DFT results

Ba5P2OSe (P4/mmm) was studied in RS-DDH, where its theoretical smallest direct gap equals 1.274 eV. Y3NbO7 (Pnma) was studied in LDA, where its theoretical smallest direct gap equals 3.057 eV.